SrPtAl6 (P4/mmm), Ag substituting for Pt, 1 in 4 by r2SCAN+SOC => N(E) within ~0.4 eV of E_F 0.266 states/eV per atom
MgIr₂O₆ (P4₂/mnm), (001) surface, slab thickness = 9.3 Å by r2SCAN => work function Φ 5.87 eV
HfGe₂SiO₈ (C2/m), neutral V_O center (next to 2 Ge and 1 Si), 24-atom cell, μ_i = μ_i(pure element) by HSE06 (remark: doubtful) => defect formation enthalpy ΔH_f 4.40 eV
PbCd₃Se₂Te₂ (Cm), Sb_Te center (next to 4 Cd), site fraction 1/8 by PET-OMat-S (machine-learned potential) => substitutional energy 1.23 eV
Co₂AlSiGe (Cm) by PBEsol => V/N 12.6 Å3/atom
Y₂Ni₂O₇ (Fd3̄m), S_O center (next to 2 Ni), site fraction 1/28 by r2SCAN => computed electronic gap between occupied and empty levels 0.000 eV
SrAu₁₀Zn₂ (P1̄), neutral Zn_Au center (site 2 of 6), 26-atom cell, μ_i = μ_i(pure element) by PBEsol => defect formation enthalpy ΔH_f -0.56 eV
platinum monosilicide (PtSi), slab model of the (101) surface, ≈8-Å-thick layer by HSE06 => computed band gap E_g 0.00 eV
disilicon dinitride oxide (Si₂N₂O) (Cmc2₁), H_O center, site fraction 1/12 by LDA => computed largest gap near E_F 3.098 eV, computed electronic gap between occupied and empty levels 0.500 eV
Rb₂NaRhBr₆, slab model of the (101̄0) surface, thickness ≈ 13 Å, indices referred to the ordered cell, K substituted for the outermost Rb by MGGAC => computed minimum vertical band gap 2.592 eV
Fe2Co3Pt5 (P4/mmm), (110) surface, 7.6 Å film by PBEsol => surface energy per unit area 2.54 J/m^2
V₂Pt₃S₃Se₇ (Cm), two-dimensional structure, 1 ML by HSE06+D3(BJ) => highest spin moment of any atom 1.260 Bohr magnetons
Ca₂PN₃ (Cmce), (001) surface, slab thickness = 5.6 Å by PET-OMAD-S (machine-learned potential) => surface energy per unit area 1.21 J/m^2
CrGaSe₃ (P2₁/m) by BEEF-vdW => total magnetic moment per atom 0.60 μ_B/atom
calcium fluoride hydride (CaHF) (F4̄3m) by PBEsol+D3 => V/N 12.9 Å3/atom
Zr₈NbMoGa₆ (I4̄2m) by BLYP => N(E) within ~0.4 eV of E_F 0.972 states/eV per atom
CdMg₂Zn₂O₅ (C2) by HSE06 => threshold energy for strong absorption (10 per micrometer) 3.749 eV, reflectance R at λ = 589 nm 9.455 %, refractive index at 589 nm 1.888, k at 589 nm 0.000, refractive index at 193 nm 1.849, k at 193 nm 0.380
Cd₃Hg₃Se₂Te₄ (P1), neutral V_Cd center (site 2 of 3), 24-atom cell, μ_i = μ_i(pure element) by WC (remark: doubtful: it includes the strain energy of another functional's geometry) => defect formation enthalpy ΔH_f 2.19 eV
MgAs₂O₆ (P3̄1m), (112̄0) surface, slab thickness = 9.6 Å by PBEsol => ionisation energy 7.65 eV
CdIn₄As₄Se (R3m), Ge_As center (site 1 of 4), site fraction 1/16 by HSE06 (remark: doubtful: it includes the strain energy of another functional's geometry) => substitutional energy 1.75 eV
Ga3P2As (Cc), (010) surface, 11.7 Å film by r2SCAN+D4 => ionisation energy 5.40 eV
Ti6GaSn2 (P31m), neutral Sn vacancy, 27-atom cell by PBEsol => N(E) within ~0.4 eV of E_F 1.139 states/eV per atom
SrMg₂Rh (R3m) by HISS => N(E) within ~0.2 eV of E_F 0.376 states/eV per atom, average Fermi velocity 6.961 10⁵ m/s
cuprite (red copper oxide), (311) surface, slab thickness = 3.8 Å by HISS => ionisation energy 5.82 eV [expt.: Cu2O (Pn-3m): ionisation energy 5.15 eV (photoemission threshold)]